Simulation summary

r2SCAN shifted to the HSE06 gap gives K2SnF4 [Fdd2] a long-wavelength index of refraction of 1.56, a high-frequency dielectric constant ε_∞ of 2.42, a refractive index at a wavelength of 589 nm of 1.59, a long-wavelength refractive-index anisotropy of 0.036, an optical anisotropy Δn (589 nm) of 0.045 and a constringence of 24. r2SCAN+rVV10 shifted to the HSE06 gap predicts that ZrHTeI [#160] has a long-wavelength index of refraction of 3.04, a high-frequency dielectric constant ε_∞ of 9.23, a refractive index at a wavelength of 589 nm of 3.57, a long-wavelength refractive-index anisotropy of 0.200, an optical anisotropy Δn (589 nm) of 0.424 and an E_onset (direct absorption, α = 1/μm) of 2.38 eV. r2SCAN+rVV10 shifted to the HSE06 gap predicts that Ba2SiSe2S2 [P21/m] has a long-wavelength index of refraction of 2.27, a high-frequency dielectric constant ε_∞ of 5.14, a refractive index at a wavelength of 589 nm of 2.37, a long-wavelength refractive-index anisotropy of 0.028, an optical anisotropy Δn (589 nm) of 0.044 and a constringence of 17. r2SCAN shifted to the HSE06 gap gives vanadium(V) oxide (V2O5) [#2] a long-wavelength index of refraction of 2.22, a high-frequency dielectric constant ε_∞ of 4.95, a refractive index at a wavelength of 589 nm of 2.34, a long-wavelength refractive-index anisotropy of 0.414, an optical anisotropy Δn (589 nm) of 0.493 and a constringence of 13. Experimentally, V2O5 (Pmmn) has a refractive index of 2.42 and an electronic permittivity of 4.